First-principles data

Within DFT (r2SCAN), a sheet of Sb4SeTe5 is found to have a CBM depth below vacuum of 4.3 eV.
Within DFT-PBE, a thin film exposing the (11$\bar{2}$0) face of magnesium silicon arsenide (about 10 Å thick (on the ordered crystal's own axes), with Sb for the outermost As) is found to have a valence band maximum below the vacuum level of 4.5 eV.
In$_{4}$GaAlAsP$_{5}$ (space group No. 8) was studied in DFT-PBE, where its cell volume per atom equals 25 A^3/atom.
A neutral S vacancy (next to 1 Mg and 3 Zn) in MgCd2ZnS4 (space group P3m1) (32-atom cell) was studied in DFT-PBE, where its calculated widest gap in the density of states around E$_{F}$ equals 1.347 eV and its calculated energy gap between occupied and unoccupied states equals 1.347 eV.